formula	space group	system	functional	remark	softest optical mode frequency at q = 0 (negative if unstable) [1/cm]
ordered TiSi<sub>0.5</sub>Ge<sub>0.5</sub>	Cmmm	-	GGA-PBEsol	-	63.72
WMo3N4	Pmm2	-	MACE-MPA-0 (machine-learned potential)	-	142.0
Ta<sub>2</sub>BeCo<sub>3</sub>	R-3m	-	MACE-MPA-0 (machine-learned potential)	-	71.73
YCdNS	R-3m	at the lattice parameters of YZnNS	r2SCAN+D3(BJ)	-	56.79
PdZn<sub>2</sub>	Fm-3m	-	GGA-PBEsol	-	155.9
C49 TiSi2	Cmcm	+2% biaxial strain in the (100) plane, other dimensions held	r²SCAN	-	191.0
KTlGeCl6	F-43m	-	LDA+SOC	-	21.59
PbZn3Se3Te	P3m1	-	BEEF-vdW	-	12.58
Cd5S3SeTe	R3m	-	Stillinger-Weber (force field)	-	41.53
BaAgAsSe<sub>3</sub>	P2<sub>1</sub>/m	-	SevenNet-l3i5 (machine-learned potential)	-	-83.84
VCoGe	P6<sub>3</sub>/mmc	-	PET-OMAD-S (machine-learned potential)	-	114.5
Ta2Cu	P21/m	-	GGA-PBEsol	-	68.07
L12 Ni<sub>3</sub>Co	Pm-3m	biaxially strained by +2.4% in the (001) plane, cell otherwise fixed	HSE	doubtful: the cells may be in different spin or electronic states, so their differences needn't come from the stated change	191.6
Ag<sub>2</sub>CdSnS<sub>4</sub>	Pm	uniaxially strained by +1.5% along [100]	GGA-PBEsol	-	27.57
delafossite AgInO2	R-3m	+2.4% uniaxial strain along [1-100]	r²SCAN	-	81.34
B2 PdAl	-	(001)-plane biaxial strain: +1.2%	SG4	doubtful: the k-mesh, or the interpolation on it, may be too coarse	237.0
Sc<sub>2</sub>Co<sub>3</sub>Ga	R-3m	uniaxially strained by -1% along [1-100]	GGA-PBEsol	-	96.31
Ca2Zn2SiGe	P-6m2	-	GGA-PBEsol	-	58.33
AgScMnCl<sub>6</sub>	P312	-	HSE	-	37.38
SrRhGa<sub>6</sub>	P4/mmm	-	PET-MAD-S 1.6 (machine-learned potential)	-	68.02
ZrNbV<sub>4</sub>	F-43m	uniaxially strained by +0.5% along [111]	r²SCAN	-	154.3
Ba<sub>2</sub>Sr<sub>2</sub>Cu	P4/mmm	-	PET-OMat-S (machine-learned potential)	-	33.70
MgPtNiAl	F-43m	-	HSE	-	124.9
ScRhAu2	P4/mmm	-	optB88-vdW	-	92.11